DFT results

At the r²SCAN+rVV10 on rev-vdW-DF2 geometries level, an ordered monolayer of the aminosilane C22H49NSi (O-H* + R-SiMe2(NMe2) → O-SiMe2R* + HNMe2, R = octadecyl) on hydroxyl-terminated α-Al2O3(0001) (bridging OH, 15.3 nm⁻²) (coverage 2.56 molecules nm⁻², 2 per surface cell) (remark: this kind of calculation missed its lab check; such changes were mostly too negative) shows a Φ_coated − Φ_uncoated (step in E_vac at zero band bending) of 0.41 eV. At the rev-vdW-DF2//r²SCAN+rVV10 level, the reaction [C6H4N3]* + Ru(tmm)(CO)3 → [C6H4N3]Ru(tmm)(CO)2* + CO (Ru(tmm)(CO)3 = tricarbonyl(trimethylenemethane)ruthenium) at a full inhibitor layer of benzotriazole (bound by benzotriazole → C6H4N3* + ½ H2; 4.7 per nm²) on bare Cu(111) surface (1.48 nm² surface unit cell) (remark: not checked against measurements; from a constrained structure, not a true saddle) shows a TS energy relative to separated reactants of 3.96 eV and an activation barrier relative to the adsorbed state of 4.33 eV. At the HSE06 level, V_{Al} in wurtzite AlN (lowest formation energy configuration for each q) (remark: not checked against measurements) shows a lowest principal value of the defect elastic dipole, q = -2, Fermi energy at the valence-band maximum (expansion positive) of -5.6 eV, a middle eigenvalue of the elastic dipole tensor, charge state -2, EF at the valence band maximum (positive for lattice expansion) of 14.1 eV and a maximum principal elastic dipole, charge -2, EF − E_VBM = 0 (positive for expansion) of 16.9 eV. At the HSE06 ΔSCF on r²SCAN+rVV10 geometries level, a C atom (in C16H41HfN4; bonded to 3 H and C; 2.5 Å above the adsorbate-free surface's top heavy atom) of reacted Hf(NEt2)4 (turned into C16H41HfN4 (with H from the slab, on O)) on α-cristobalite SiO2(101) surface with 4.9 single silanol groups per nm² (θ = 0.61 nm⁻²) (remark: not checked against measurements; other products may be lower) shows a core-level C 1s binding-energy shift (relative to C bonded to 3 H and C in gaseous Hf(NEt2)4) of 0.65 eV. At the harmonic transition-state theory on r²SCAN+rVV10//rev-vdW-DF2 level, the reaction Ru(EtCp)(dmpd)* → Ru(CH3C(CH)CHC(CH2)CH3)(EtCp)* + H* on Ru(0001) precovered with 3.8 NH per nm² (1.59 nm² cell, dmpd: 2,4-dimethylpentadienyl) (remark: the same calculation in rev-vdW-DF2 missed its lab check on clean surfaces' barriers; any barrier to entering the layer is left out; may be too fast, as any rise to the separated fragments isn't counted) shows a decadic logarithm of the reactive sticking coefficient at 300 °C in the absence of blocking by the layer of 0.0. According to B2GP-PLYP-D3(BJ)//ωB97X-D3(BJ), the gas-phase dissociative ionization e⁻ + TiCl3(SMe) → TiCl2(SMe)⁺ (rearranged) + Cl + 2 e⁻ (remark: not checked against measurements) has a thermochemical reaction threshold ΔE(0 K) of 12.12 eV. At the ωB97M-V//ωB97X-D3(BJ) level, the formation of the ZrF3⁺/F⁻ ion pair in electron collisions with free ZrF4 molecules (remark: not checked against measurements) shows a thermochemical reaction threshold ΔE(0 K) of 11.26 eV. According to r2SCAN, an O atom (bonded to 1 In, 1 Ga and 2 Zn; 3.13 Å from the defect) at an O vacancy holding one H (charge +1; as H on metal; the missing O was bonded to 1 In and 2 Zn; nearest metals Zn at 1.8 Å, In at 2.2 Å, Zn at 2.3 Å, In at 2.8 Å and Ga at 3.1 Å) in amorphous InGaZnO4 generated with a cooling rate of 270 K/ps (remark: not checked against measurements; a learned potential made the glass; includes a lasting rearrangement of the glass; without the cell's charged background, about 0.2 eV higher per unit of positive charge; with the core hole its sign may differ) has an initial-state ΔBE(O 1s) vs. the O mean in the defect-free film of -0.23 eV and an O 1s BE shift (initial state only, same atom, defective minus pristine) of -0.26 eV. At the scalar-relativistic LDA level, an isolated neutral O–Tc atom pair (lowest electronic state found, classical scattering, repulsive part of the potential, vs. center-of-mass energy) (remark: not checked against measurements) shows a momentum-transfer cross section at 100 eV of 2.41 Å², a momentum-transfer cross section at 300 eV of 1.54 Å², a momentum-transfer cross section at 1000 eV of 0.798 Å² and a momentum-transfer cross section at 3000 eV of 0.362 Å². According to RPBE//rev-vdW-DF2, the reaction Ir(EtCp)(chd)* → Ir(cyclo[CH2CHCHCHCHCH])(EtCp)* + H* on Ir(111) (chd: 1,3-cyclohexadiene) (remark: the reactant is unbound in this method, so this means little) has a transition-state energy relative to the adsorbed reactant of 0.06 eV. At the ωB97X-D3(BJ) level, gaseous GaEtCl⁺ (singlet, cation of: chloro(ethyl)gallium) shows a distance from the gallium centre to a ligand carbon atom of 1.929 Å, a Ga–Cl interatomic distance of 2.039 Å and a C–Ga–Cl valence angle of 179 degrees. At the r²SCAN-D4/SMD//B3LYP-D4 level, Ge-H bond breaking in Ge(OH)3-H (etch species: HF2⁻, solvent: water) (with 3 extra explicit water molecules and 1 M etchant, via an associative route) (remark: this method missed its lab check) shows a Gibbs free energy of the reactant complex relative to the separated reactants at 25 °C of 4.8 kJ/mol, a free energy of the Ge–F bond-forming transition state TS1 relative to the isolated reactants at 25 °C of 30.5 kJ/mol, a Gibbs free energy change for forming the intermediate adduct from the separated reactants at 25 °C of 20.2 kJ/mol, a ΔG‡ of TS2 (Ge–H scission with H transfer, 25 °C) measured from the separated reactants of 87.7 kJ/mol and a relative Gibbs energy of the post-reaction complex (25 °C, separated reactants as zero) of -40.0 kJ/mol. According to r²SCAN+rVV10, P21/c Hf0.5Zr0.5O2 with 6.25% of the cations replaced by Lu, charge-balanced by O vacancies at 1.56% site concentration (Hf15Zr15Lu2O63 SQS supercell, one configuration, matched to the polar phase's (001) plane at -2% biaxial strain, own lowest-energy orientation) has a CN_eff(O) of 3.4 and an average bond length of O of 2.117 Å. At the rev-vdW-DF2//r²SCAN+rVV10 level, the etch step (*Si)(*SiF)SiF2 + HF(g) → (*Si)SiF3 + *SiHF (HF breaking the Si-Si chain bond; once the site has reacted with 1 F2) on Si(110) surface with each topmost Si atom bonded to one F atom (1.25 nm² supercell) (remark: r2SCAN+rVV10 missed its lab check on barriers) shows an Ea (from the adsorbed state) of 1.46 eV, a barrier height relative to the separated reactants of 1.23 eV, a reverse activation barrier of 2.09 eV and an Ea,overall (largest value of later-state energy minus earlier-state energy) of 1.46 eV. According to PBEsol on r²SCAN geometries, Si on Al's site in Ti2AlN in P63/mmc (remark: not checked against measurements) has a solution energy of Si relative to bulk Si and bulk Al of -0.32 eV. At the detailed balance with unit sticking on r²SCAN+rVV10//rev-vdW-DF2 level, Al(N(CH3)2)2Cl adsorbed on Al-terminated θ-CuAl2(001) (remark: the same calculation in rev-vdW-DF2 missed its lab check on binding energies) shows a log10 of the desorption rate constant in s⁻¹ at 200 °C of -11.6, a log10 of the desorption rate constant in s⁻¹ at 300 °C of -6.2 and a log10 of the desorption rate constant in s⁻¹ at 400 °C of -2.3. According to ωB97M-V//ωB97X-D3(BJ), gaseous Nb(NtBu)F3 (name: (tert-butylimido)trifluoroniobium) has a Nb 4d character of the added electron's orbital in the geometry-optimised anion of 63 %, a Nb 5s character of the added electron's orbital in the geometry-optimised anion of 17 %, a F 2p character of the added electron's orbital in the geometry-optimised anion of 9 %, a N 2p character of the added electron's orbital in the geometry-optimised anion of 4 %, a residual weight of the relaxed anion's extra-electron orbital after projecting out the occupied free-atom shells of 5 % and an RMS radius of the excess-electron orbital in the relaxed anion of 1.6 Å. At the r²SCAN+rVV10 level, the reaction Si2H6(g) → Si2H5* + H* (dissociative adsorption) at neighbouring atoms of two dimers in one row (bare Ge and bare Ge) on bare silicon (001) wafer surface, 2×1 reconstructed (surface cell area 2.36 nm²) shows a R(Si-Ge) in the transition-state geometry, new bond of 2.81 Å, a R(H-Ge) in the transition-state geometry, new bond of 1.90 Å, a TS bond length of the Si–H bond that is cleaved of 1.68 Å and a lower bound on the size of the imaginary frequency along the reaction coordinate at the TS of 202 cm^-1. According to PBEsol, rutile-phase TiO2 with 1 substitutional Zr on the Ti sublattice per 8-formula-unit supercell (P1 phase, (110) film epitaxially constrained to the RuO2 lattice, ideal rutile frame with a ≤ b) (remark: not checked against measurements; functionals give different space groups; for one orientation of the dopants) has a unit cell parameter a of 4.529 Å, a b of 4.529 Å, a c of 3.094 Å, a volume per f.u. of 31.73 Å³ and a largest deviation of α, β or γ from 90° of 0.8 degrees. At the RPBE//rev-vdW-DF2 level, AlH2(N(CH3)2) adsorbed on Al-terminated Al3Ti(110) (remark: the same calculation in rev-vdW-DF2 missed its lab check on binding energies; some starts fell apart, so it may be short-lived) shows a harmonic Gibbs free energy of adsorption at 10 Pa and 200 °C of -0.03 eV, a harmonic Gibbs free energy of adsorption at 10 Pa and 300 °C of 0.25 eV and a harmonic Gibbs free energy of adsorption at 10 Pa and 400 °C of 0.52 eV. At the r²SCAN + Boltzmann transport with a constant mean free path level, NaZnSb in P4/nmm (r2SCAN structure) (remark: not checked against measurements; it has a gap, or nearly one, in some functional, so may be no metal) shows an orbital MR (B ⊥ I, Bλ = 100 T nm, three-axis average) of 7.1 %, an orbital MR (B ⊥ I, Bλ = 1000 T nm, three-axis average) of 160 %, a relative resistivity change from orbital motion in a longitudinal magnetic field, averaged over three axes at Bℓ = 100 T nm of 2.4 % and a relative resistivity change from orbital motion in a longitudinal magnetic field, averaged over three axes at Bℓ = 1000 T nm of 14 %. At the PBEsol level, Li_{Pt} in face-centered cubic Pt (remark: this method missed its lab check) shows a triply degenerate eigenvalue of the elastic dipole tensor (> 0 for dilatation of the crystal) of -6.6 eV. According to r²SCAN+SOC, Nb2C in Pnma (r2SCAN structure, axes b < c < a) has a (ρ₀λ)_a, constant mean free path of 46.4 ×10⁻¹⁶ Ω m², a ρ₀λ product along b (constant mean free path approximation) of 47.0 ×10⁻¹⁶ Ω m², a (ρ₀λ)_c, constant mean free path of 32.8 ×10⁻¹⁶ Ω m² and a ρ×λ figure of merit (constant mean free path, from the isotropic average of the conductivity tensor) of 40.9 ×10⁻¹⁶ Ω m². According to r²SCAN with HSE06 band edges, Sb_{Ti} in cubic SrTiO3 (remark: this method missed its lab check) has a maximum stable charge state of 1 e and a lowest charge state that is stable of 0.00 e.